Computed values

| Crystal | Theory | Total energy change from the initial state [eV] |
|---|---|---|
| Si: the Si(001) surface with 4 O and 1 H added, structure 15937d | PBEsol | 0.03 |